Simulation summary

| formula | symmetry | functional | remark | net spin moment [μ_B/atom] |
|---|---|---|---|---|
| K<sub>2</sub>CuHgI<sub>5</sub> | Fmm2, No. 42 | GGA-PBEsol | - | 0.00 |
| La<sub>5</sub>HgN<sub>2</sub> | Cmmm, No. 65 | r²SCAN | - | 0.00 |
| LuMgAl | Imma | r²SCAN | - | 0.00 |
| Co2O3 | R-3c | r2SCAN+U+rVV10 | - | 0.00 |
| ScZrNi2Sn2 | R3m | r²SCAN | - | 0.00 |
| Zn3BeSe4 | P-43m | HSE06 | - | 0.00 |
| NaCuMnO4 | C2/m | r2SCAN+U | the magnetic order is undecided | 0.14 |
| CsZnBS<sub>3</sub> | Ama2, No. 40 | r²SCAN | - | 0.00 |
| PrPt2 | Fd-3m | r²SCAN | 4f moments left out | 0.00 |
| GeC<sub>4</sub>F<sub>3</sub> | P1, No. 1 | r2SCAN+rVV10 | - | 0.00 |
| Ba<sub>2</sub>SnB<sub>2</sub>S<sub>6</sub> | P-3, No. 147 | r²SCAN | - | 0.00 |
| NiRuSe<sub>4</sub> | P2<sub>1</sub>/c, No. 14 | r²SCAN | - | 0.00 |